Calculated properties

When Sr₂Ca₆PtAg (Fm3̄m) is calculated with r2SCAN, the incompressibility is 24 GPa.

When LiMg₄Os₂H₁₃ (P6₃/mmc) is calculated with r2SCAN, the incompressibility is 68 GPa.

When SrCa₇Mn₇TiO₂₃ (P1) is calculated with r2SCAN+U, the incompressibility is 169 GPa.

We ran r2SCAN on Sc₄HfPt₅ (P4/mmm) and found that its incompressibility is 146 GPa.